Calculated properties

diffusion of the interstitial C along the coincidence interface of Si-terminated CoSi2(111) with bcc Ta(110), matched at 5:8 surface cells, rotated by 24.7°, Ta strained by 0.5% and -1.5% | RPBE (remark: the same calculation in r2SCAN missed its lab check; an idealized interface; the defect probably lies lower away from the interface; the defect's lowest form includes an antisite, and might come apart; some host atoms leave their sites in the lowest form) | migration barrier in the easiest direction minus the bulk's: 0.03 eV | migration barrier in the easiest direction minus the bulk's, plus the segregation energy: -2.93 eV